formula & symmetry & system & theory & remark & result & lab value \\
\hline
orthorhombic N2 Nb1 Ta1 & #44 & ε_biax = -1% in the (001) plane & vdW-DF2 & - & hole effective mass (harmonic mean over directions) 0.181 m_0; strain energy per atom 5.213 meV atom⁻¹; average in-plane stress (tensile positive) -7.343 GPa & - \\
triclinic C11H12FIN4O3 & #1 & - & r²SCAN+D3(BJ) & - & hole effective mass (harmonic mean over directions) 2.417 m_0 & - \\
super-tetragonal bismuth iron oxide & - & - & rev-vdW-DF2 & doubtful & hole effective mass (harmonic mean over directions) 1.937 m_0 & - \\
tetragonal Hf2 O9 Pb3 Sn1 & #123 & pressurized to 1.5 GPa & r2SCAN & doubtful & hole effective mass (harmonic mean over directions) 1.672 m_0 & - \\
C4Cl6 & C2/m & - & vdW-DF3-opt1 & - & hole effective mass (harmonic mean over directions) 1.834 m_0 & - \\
tetragonal Mo1 N4 Na2 Si1 & #82 & ε_biax = +1.5% in the (001) plane & AM05 & doubtful & hole effective mass (harmonic mean over directions) 1.639 m_0 & - \\
trigonal C6 Fe1 P6 Pb2 & #147 & - & rVV10 & doubtful & hole effective mass (harmonic mean over directions) 0.756 m_0 & - \\
trigonal Se1 Sn2 Te3 Zn2 & #156 & - & rev-vdW-DF2 & - & hole effective mass (harmonic mean over directions) 0.468 m_0 & - \\
rhombohedral Ca1 O3 P1 & #148 & - & r2SCAN & - & hole effective mass (harmonic mean over directions) 0.962 m_0; 50th-percentile optical transition energy 7.695 eV & - \\
trigonal Ba1 Bi2 O6 & #162 & pressurized to 7.5 GPa & PBEsol & doubtful & hole effective mass (harmonic mean over directions) 1.674 m_0 & - \\
triclinic C28H12F4N4O2S2 & #2 & pressurized to 1 GPa & HSE06+D3(BJ) & doubtful & hole effective mass (harmonic mean over directions) 1.215 m_0 & - \\
tetragonal Cs1 La1 O6 Ti2 & #123 & - & r2SCAN & doubtful & hole effective mass (harmonic mean over directions) 1.697 m_0 & - \\
MgZnGa2Al2O8 & Imm2 & -1.5% biaxial strain in the (001) plane, other dimensions held & r2SCAN & doubtful & hole effective mass (harmonic mean over directions) 2.206 m_0 & - \\
Sr2YTaO6 & P21/c & at 8 GPa & PBEsol & doubtful & hole effective mass (harmonic mean over directions) 3.531 m_0 & - \\
K4ThS4 & C2/m & - & mBEEF & doubtful & hole effective mass (harmonic mean over directions) 2.166 m_0 & - \\
rhombohedral C1 O1 Sc1 Y1 & #166 & - & PBEsol & doubtful: the gap is so narrow that the bands may be inverted & hole effective mass (harmonic mean over directions) 0.348 m_0 & - \\
C & C2/m & +1% uniaxial strain along [100], other dimensions held & r2SCAN & - & hole effective mass (harmonic mean over directions) 0.503 m_0; strain energy per atom 2.085 meV atom⁻¹; uniaxial stress σ (positive in tension) 11.34 GPa & C (diamond, Fd-3m): hole mass 1.1 m_e (single crystal, effective mass from Hall data, natural p-type, Hall measurements) \\
monoclinic As1 F1 O1 & #4 & ε_biax = +0.5% in the (010) plane & PBEsol+D3(BJ) & - & hole effective mass (harmonic mean over directions) 1.869 m_0 & - \\
Zr6MoWN12 & Cm & +1% uniaxial strain along [010] & r2SCAN & doubtful & hole effective mass (harmonic mean over directions) 1.582 m_0 & - \\
tetragonal Mo1 O6 W1 & #99 & - & TPSS & doubtful: the gap is so narrow that the bands may be inverted & hole effective mass (harmonic mean over directions) 1.639 m_0 & - \\
Cd4STe3 & P-43m & on the lattice of Hg4STe3 & r2SCAN & - & hole effective mass (harmonic mean over directions) 0.221 m_0 & - \\
rhombohedral Ba2 I1 K1 O6 & #148 & +0.8% axial strain in the [11-20] direction & HLE16 & doubtful: the cells may differ in a second way, such as a distortion that only some of them made, so their differences needn't come from the stated change & hole effective mass (harmonic mean over directions) 3.049 m_0 & - \\
rhombohedral Cd1 Mg4 Se2 Te3 & #160 & - & SG4 & - & hole effective mass (harmonic mean over directions) 0.428 m_0 & - \\
rhombohedral Al3 Ga1 N7 Sc3 & #160 & +2% axial strain in the [1-100] direction & r2SCAN & - & hole effective mass (harmonic mean over directions) 0.626 m_0; strain energy per atom 4.336 meV atom⁻¹; uniaxial stress σ (positive in tension) 7.109 GPa & - \\